DFT results

At the DFT-r2SCAN level, Ta5Nb6Au (Immm) shows a C44 of 42.5 GPa, a C55 of 47.3 GPa and a C66 of 47.3 GPa.
According to r²SCAN+rVV10, Ca4YTe5 (I4/mmm) has a C11 of 84.4 GPa, a C12 of 43.9 GPa, a C13 of 13.5 GPa, a C33 of 108 GPa, a C44 of 20.7 GPa and a C66 of 50.1 GPa.
At the DFT-r2SCAN level, Y2RhPd (Fm-3m) shows a C11 of 158 GPa, a C12 of 80.5 GPa and a C44 of 33.8 GPa.
According to DFT-r2SCAN, Cr5Te4Se4 (C2/m) has a C46 of -3.5 GPa.
According to r²SCAN+rVV10, BiMnIn2Se6 (C2/c) has a C11 of 71.9 GPa, a C12 of 32.6 GPa, a C13 of 33.2 GPa, a C22 of 74.9 GPa, a C23 of 42.4 GPa and a C33 of 83.0 GPa.
According to DFT-r2SCAN, Hf2Pd9Sb (P4/mmm) has a C11 of 265 GPa, a C12 of 142 GPa, a C13 of 138 GPa, a C33 of 254 GPa, a C44 of 82.7 GPa and a C66 of 97.1 GPa.
At the DFT-r2SCAN level, Sr2Ir2In (C2/c) shows a C11 of 120 GPa, a C12 of 45.7 GPa, a C13 of 67.5 GPa, a C22 of 94.8 GPa, a C23 of 46.9 GPa and a C33 of 124 GPa.
At the r²SCAN+U level, Mg2Mn3O7 (P-1) shows a C24 of -18.5 GPa, a C25 of 4.6 GPa, a C26 of 13.2 GPa, a C34 of 0.8 GPa, a C35 of -7.8 GPa and a C36 of 17.6 GPa.
At the DFT-r2SCAN level, Y2Ir4ZnGe3 (P-4m2) shows a C11 of 209 GPa, a C12 of 156 GPa, a C13 of 145 GPa, a C33 of 227 GPa, a C44 of 41.3 GPa and a C66 of 61.0 GPa.
At the DFT-r2SCAN level, Sc2NbCo2 (Immm) shows a C11 of 159 GPa, a C12 of 129 GPa, a C13 of 73.8 GPa, a C22 of 212 GPa, a C23 of 56.8 GPa and a C33 of 158 GPa.
According to DFT-r2SCAN, η2-CuAl has a C44 of 89.9 GPa, a C55 of 70.4 GPa, a C66 of 78.0 GPa, a C15 of 18.1 GPa, a C25 of 0.1 GPa and a C35 of 6.9 GPa.
At the r²SCAN+U level, Mg2V3O8 (C2/m) shows a C44 of 92.1 GPa, a C55 of 67.8 GPa, a C66 of 33.0 GPa, a C15 of 23.2 GPa, a C25 of -8.9 GPa and a C35 of -56.3 GPa.
At the DFT-r2SCAN level, LaAu6Al3 (P1) shows a C44 of 35.4 GPa, a C55 of 29.2 GPa, a C66 of 23.6 GPa, a C14 of 9.0 GPa, a C15 of -18.2 GPa and a C16 of 3.8 GPa.
According to DFT-r2SCAN, Hg2ZnS3 (P3m1) has a C11 of 87.1 GPa, a C12 of 46.2 GPa, a C13 of 47.4 GPa, a C33 of 114 GPa, a C44 of 16.3 GPa and a C14 of -7.6 GPa.
At the r²SCAN+rVV10 level, CsGd2Ag3Se5 (Cmcm) shows a C44 of 23.6 GPa, a C55 of 22.5 GPa and a C66 of 17.0 GPa.
At the r²SCAN+rVV10 level, Ag3As11 (Cm) shows a C46 of 0.3 GPa.
According to DFT-r2SCAN, ErV2Ga4 (I4/mmm) has a C11 of 207 GPa, a C12 of 89.2 GPa, a C13 of 40.7 GPa, a C33 of 193 GPa, a C44 of 65.1 GPa and a C66 of 106 GPa.
At the r²SCAN+rVV10 level, Y4GeTe2Se (P2/m) shows a C44 of 60.5 GPa, a C55 of 59.3 GPa, a C66 of 46.4 GPa, a C15 of -21.4 GPa, a C25 of 21.8 GPa and a C35 of 0.4 GPa.
At the DFT-r2SCAN level, Ru2GeP (P21/c) shows a C46 of -0.2 GPa.
According to DFT-r2SCAN, BaAl2SiS6 (P1) has a C44 of 23.5 GPa, a C55 of 12.3 GPa, a C66 of 21.2 GPa, a C14 of 5.0 GPa, a C15 of -0.3 GPa and a C16 of 3.6 GPa.
At the DFT-r2SCAN level, YHfRu2 (P4/mmm) shows a C11 of 307 GPa, a C12 of 88.5 GPa, a C13 of 87.4 GPa, a C33 of 286 GPa, a C44 of 60.0 GPa and a C66 of 59.4 GPa.
According to r²SCAN+rVV10, SnTeSe (C2/m) has a C46 of -9.1 GPa.
According to DFT-r2SCAN, Ba2BiTaO6 (C2/m) has a C11 of 227 GPa, a C12 of 76.1 GPa, a C13 of 101 GPa, a C22 of 213 GPa, a C23 of 111 GPa and a C33 of 218 GPa.
At the r²SCAN+rVV10 level, RbScPuBr6 (P-31c) shows a C11 of 29.3 GPa, a C12 of 17.6 GPa, a C13 of 12.1 GPa, a C33 of 10.8 GPa, a C44 of 7.8 GPa and a C15 of 3.9 GPa.
At the DFT-r2SCAN level, BaMgAu2Sn (I-4m2) shows a C11 of 96.9 GPa, a C12 of 34.5 GPa, a C13 of 51.9 GPa, a C33 of 79.4 GPa, a C44 of 27.9 GPa and a C66 of 13.4 GPa.
At the r²SCAN+rVV10 level, InSe3 (P1) shows a C24 of 0.8 GPa, a C25 of -2.1 GPa, a C26 of 0.0 GPa, a C34 of -3.5 GPa, a C35 of 0.0 GPa and a C36 of -2.3 GPa.
At the DFT-r2SCAN level, ordered Y3In0.75Al0.25 (P4/mmm) shows a C11 of 85.4 GPa, a C12 of 30.8 GPa, a C13 of 30.8 GPa, a C33 of 85.2 GPa, a C44 of 34.4 GPa and a C66 of 34.5 GPa.
At the DFT-r2SCAN level, Sr2Co2Ge2C (C2/m) shows a C11 of 144 GPa, a C12 of 20.0 GPa, a C13 of 29.2 GPa, a C22 of 149 GPa, a C23 of 45.5 GPa and a C33 of 91.5 GPa.
At the DFT-r2SCAN level, CaBi2RhO6 (P21/c) shows a C46 of 2.9 GPa.
According to DFT-r2SCAN, Sc4Ir2In5 (P2/m) has a C44 of 48.8 GPa, a C55 of 35.0 GPa, a C66 of 47.5 GPa, a C15 of -16.8 GPa, a C25 of 5.7 GPa and a C35 of 2.7 GPa.
At the r²SCAN+U level, Sr3CrSn2O9 (C2/m) shows a C44 of 89.4 GPa, a C55 of 105 GPa, a C66 of 99.3 GPa, a C15 of -5.9 GPa, a C25 of 13.9 GPa and a C35 of 2.1 GPa.
At the DFT-r2SCAN level, TaPt5 (Cmmm) shows a C11 of 364 GPa, a C12 of 229 GPa, a C13 of 216 GPa, a C22 of 361 GPa, a C23 of 218 GPa and a C33 of 356 GPa.